| Formula | Symmetry | Method | Remark | Formation energy per atom [eV/atom] |
|---|---|---|---|---|
| Ge$_5$Si$_2$C$_5$ | Pm, no. 6 | PBE+D3(BJ) | doubtful: it includes the strain energy of another functional's geometry | 0.45 |